| formula | symmetry | system | theory | result |
|---|---|---|---|---|
| tetragonal Mg₄Bi₂N | I4/mmm, No. 139 | - | PBEsol+D3(BJ) | N(E) within ~0.2 eV of EF 0.368 states/eV per atom |
| tetragonal Y₂BiO₂ | I4/mmm, No. 139 | P = 5 GPa | DFT (PBEsol) | mean atomic volume 18.5 Å³ per atom |
| InGa4AlN6 | Pmm2 | - | DFT (r2SCAN) | mean atomic volume 11.9 Å³ per atom |
| tetragonal Nb₂Mo₅ | I4/mmm, No. 139 | uniaxial [110] strain of +0.8% | hybrid DFT (HSE06) | calculated band gap 0.00 eV |
| pyrochlore Lu₂Pt₂O₇ | - | (111) biaxial strain, ε = -1.2% | DFT (PBEsol) | calculated minimum direct energy gap 2.001 eV |
| Ga3Al3P4N2 | P3m1 | -3.6% biaxial strain in the (11-20) plane, other dimensions held | PBEsol+D3(BJ)-ATM | calculated band gap 0.00 eV |
| tetragonal LaRuPb | P4/nmm, No. 129 | - | hybrid DFT (HSE06) | mean atomic volume 26.0 Å³ per atom |
| tetragonal LaRh₂Si₂ | I4/mmm, No. 139 | at the lattice parameters of URh₂Si₂ | DFT (r2SCAN) | calculated band gap 0.00 eV |